1. amorphous HfO2 surface with an OH density of 6.7 nm⁻², MoCl5 adsorbed on a full inhibitor layer of bis(dimethylamino)dimethylsilane (bound by SiMe2(NMe2)2 + H* → SiC4H12N* + C2H7N; 1.7 per nm²), less one molecule per cell,, 1.19 nm² periodic slab model: HSE06-D3(BJ)//r2SCAN+rVV10 (remark: not checked against measurements; its electronic state is in doubt; one patch of a glass that a learned potential made) energy change on adsorption of the intact molecule (negative if bound) -1.11 eV
2. bare Ru(0001), H2O adsorbed on a full inhibitor layer of 2,2,6,6-tetramethyl-3,5-heptanedione (enol) (bound by Hthd → C11H19O2* + ½ H2; 1.9 per nm²), 1.57 nm² cell: optB88-vdW//r2SCAN+rVV10 (remark: r2SCAN+rVV10 missed its lab check on layers' densities and losses; the reference surface relaxed to a lower form) energy change on adsorption of the intact molecule (negative if bound) -1.23 eV
3. bare W(110), Hf(NO3)4 adsorbed on a full inhibitor layer of aniline (bound by aniline → C6H6N* + ½ H2; 2.7 per nm²), 1.48 nm² cell: optB88-vdW//r2SCAN+rVV10 (remark: not checked against measurements; the adsorbed precursor is ionized, so this holds only at about one per cell) energy change on adsorption of the intact molecule (negative if bound) -1.43 eV
4. amorphous Si3N4 with 4.3 NH2 and 4.3 NH per nm², bis(ethylcyclopentadienyl)ruthenium adsorbed on a full inhibitor layer of 1,2-ethanedithiol (bound by ethanedithiol + NH2* → C2H5S2* + NH3; 3.4 per nm²), less one molecule per cell,, 1.16 nm² cell: HSE06-D3(BJ)//r2SCAN+rVV10 (remark: not checked against measurements; one patch of a glass that a learned potential made; the reference layer relaxed to a lower form; the slab has a lower form) energy change on adsorption of the intact molecule (negative if bound) -0.93 eV
5. O-terminated TiN(111) with 1 ML O on the sites of the next N layer and H on 1/3 of the O atoms, methoxo(methyl)bis(methylcyclopentadienyl)hafnium adsorbed, 1.62 nm² periodic slab model: r2SCAN+rVV10 (remark: not checked against measurements) energy change on adsorption of the intact molecule (negative if bound) -1.31 eV
6. amorphous Al2O3 surface with an OH density of 7.2 nm⁻², Mo(CO)6 adsorbed on a full inhibitor layer of octylphosphonic acid (bound by OctPO3H2 → OctPO3H2*; 4.5 per nm²), less one molecule per cell,, 1.11 nm² periodic slab model: ωB97M-V//r2SCAN+rVV10 (remark: not checked against measurements; one patch of a glass that a learned potential made; the reference layer relaxed to a lower form; the slab has a lower form) energy change on adsorption of the intact molecule (negative if bound) -0.69 eV
7. amorphous SiO2 surface with an OH density of 4.1 nm⁻² and chemisorbed O-Co(C5H5)* formed when cobaltocene reacts at O-H* and releases CpH, H2 adsorbed, 1.45 nm² periodic slab model: r2SCAN+rVV10 (remark: not checked against measurements; one patch of a glass that a learned potential made; the precursor's own reaction is doubtful; the slab has a lower form) energy change on adsorption of the intact molecule (negative if bound) -0.51 eV
8. bare Mo(110) surface, AlCl3 adsorbed on a full inhibitor layer of (dimethylamino)trimethylsilane (bound by SiMe3(NMe2) → SiC5H14N* + ½ H2; 2.0 per nm²), 1.54 nm² periodic slab model: optB88-vdW//r2SCAN+rVV10 (remark: not checked against measurements; the inhibitors move aside, over an unknown barrier) energy change on adsorption of the intact molecule (negative if bound) -2.01 eV
9. bare Cu(110), MoO2Cl2 adsorbed, 1.08 nm² cell: rev-vdW-DF2//r2SCAN+rVV10 (remark: this method missed its lab check on desorption; a structure isn't fully relaxed) energy change on adsorption of the intact molecule (negative if bound) -2.04 eV
10. model Ru native oxide: disordered RuO2 overlayer on Ru(0001), 3.8 OH per nm², isopropoxodimethylaluminium adsorbed, 1.57 nm² periodic slab model: r2SCAN+rVV10 (remark: not checked against measurements; a lower, reacted state exists; one patch of a glass that a learned potential made; the adsorbed molecule has a nearly broken bond; the reference surface relaxed to a lower form) energy change on adsorption of the intact molecule (negative if bound) -2.98 eV
11. Cu2O(100) with a bridging OH density of 5.6 nm⁻², as a model of the native oxide on Cu, H2O adsorbed on a full inhibitor layer of ethanol (bound by EtOH + OH* → C2H5O* + H2O; 5.6 per nm²), 1.43 nm² periodic slab model: optB88-vdW//r2SCAN+rVV10 (remark: r2SCAN+rVV10 missed its lab check on layers' densities and losses) energy change on adsorption of the intact molecule (negative if bound) -0.14 eV
12. GaN(0001), with OH on three in four of the top Ga atoms and H2O on the rest, MoO2Cl2 adsorbed, 1.05 nm² cell: rev-vdW-DF2//r2SCAN+rVV10 (remark: not checked against measurements; includes a rearrangement of the surface; the polar slab has an unscreened field; the slab has a lower form) energy change on adsorption of the intact molecule (negative if bound) -1.14 eV
13. hydroxylated hexagonal La2O3(0001) (10.0 OH/nm²), MoO2Cl2 adsorbed on a full inhibitor layer of aniline (bound by aniline + OH* → C6H6N* + H2O; 3.3 per nm²), 1.20 nm² periodic slab model: HSE06-D3(BJ)//r2SCAN+rVV10 (remark: not checked against measurements; the slab has a lower form; the surface has many forms, and lower ones may exist) energy change on adsorption of the intact molecule (negative if bound) -0.89 eV